Simulation summary

r2SCAN+rVV10 predicts that LaRuPb (P4/nmm) has an E_f of -0.4 eV per atom. RPA@r2SCAN gives Mg2Ni2Si3 (C2/m) an E_f of -0.3 eV per atom.